At the r2SCAN + transition-state theory with a kT/h prefactor level, a near-interface Si dangling bond with two O and one Si back-bonds at SiO2 on Si(111) (1.4 Å into the amorphous SiO2 from interface 1, total charge +1, reaction: Si-H → bare Si + H in a nearby bond) (remark: one path at one site in one model; the same calculation in HSE06 missed its lab check) shows a zero-point-corrected log10 of the reverse reaction rate in s⁻¹ at 125 °C of 8.7 and a zero-point-corrected log10 of the reverse reaction rate in s⁻¹ at 400 °C of 10.6.